DFT results

crystal & symmetry & method & result \\
\hline
Ni4GaAl & C2/m & DFT (r2SCAN) & spectral width of the indefinite-permittivity range 0.00 eV; mean imaginary part of the interband dielectric function from 800 to 2500 nm 31 \\
SrAgGa$_6$ & P4/mmm & DFT (r2SCAN) & bulk modulus B 62 GPa \\
K$_7$Ag$_3$O$_8$ & P1 & DFT (r2SCAN) & effective mass of electrons 13.00 mₑ \\
K2PtCl6-type (NH$_4$)$_2$ReBr$_6$ & - & r2SCAN+rVV10 & conduction-band density-of-states effective mass 2.2 mₑ; CB effective density of states at 300 K 8.3e+19 per cm³; energy separation to the next conduction band of the same spin 0.20 eV; m$_h$* 1.8 mₑ; hole density-of-states effective mass 2.8 mₑ; effective density of states for holes at T = 300 K 1.2e+20 per cm³ \\
La$_4$Cu$_3$Ag & Pmm2 & DFT (r2SCAN) & density of electronic states at ε$_F$ 0.76 per eV per atom \\
K2RuBr6 & C2/m & r2SCAN+rVV10 & conduction-band density-of-states effective mass 7.8 mₑ; CB effective density of states at 300 K 5.5e+20 per cm³; energy separation to the next conduction band of the same spin 0.00 eV; m$_h$* 5.5 mₑ; hole density-of-states effective mass 6.7 mₑ; effective density of states for holes at T = 300 K 4.4e+20 per cm³ \\
C$_{13}$H$_6$O$_4$S$_5$ & Cm & r2SCAN+SOC & r²SCAN energy gap with spin-orbit interaction 2.14 eV \\
La2FePt3Ge4 & P-4m2 & DFT (r2SCAN) & La 5d partial density of states at the Fermi level per eV per La atom 0.51; La 4f partial density of states at the Fermi level per eV per La atom 0.077; Fe 3d partial density of states at the Fermi level per eV per Fe atom 0.84; Pt 5d partial density of states at the Fermi level per eV per Pt atom 0.23; Ge 4s partial density of states at the Fermi level per eV per Ge atom 0.046; Ge 4p partial density of states at the Fermi level per eV per Ge atom 0.29 \\